When the (100) surface of InAl2As2Sb in I-4m2 (10.6 Å film) is calculated with TASK, the E_vac − E_VBM is 5.1 eV.